{"formula": "hydrogen-free a-SiOC containing 9 at.% carbon (Si42C10O64 cell)", "case": "reaction Si-C + NH3 → Si-NH2 + H-C of one molecule with one Si-C bond, at one 1.89 Å bond picked as typical, with the attacked Si bonded to 2 O and 2 C, and the leaving C to 4 Si at angles of 84°, 103° and 112° to the bond, in the product", "xc": "r²SCAN+rVV10", "remark": "the glass is a bond-switching model; other bonds change too", "distance of the departing carbon atom from the attacked silicon atom [angstrom]": 2.98, "Si···N separation of the attacked centre and the guest molecule's N [angstrom]": 1.75, "N–H distance (N from the molecule, H the transferred atom) [angstrom]": 3.52, "C(leaving)–H(transferred) distance [angstrom]": 1.11}
{"formula": "hydrogenated amorphous silicon carbon nitride (SiCN:H) with 39 at.% H (model composition Si36N22C28H54)", "case": "reaction Si-CH3 + NH3 → Si-NH2 + CH4 of one molecule with one Si-CH3 bond, single representative site, Si-C length 1.87 Å, attacked Si coordination 1 N + 3 C, leaving C coordination 3 H + 1 Si, angles at C of 105, 113 and 116 deg to the bond, intact molecule beside it", "xc": "r²SCAN+rVV10", "remark": "the glass is a bond-switching model", "distance of the departing carbon atom from the attacked silicon atom [angstrom]": 1.95, "Si···N separation of the attacked centre and the guest molecule's N [angstrom]": 1.90, "N–H distance (N from the molecule, H the transferred atom) [angstrom]": 1.02, "C(leaving)–H(transferred) distance [angstrom]": 2.38}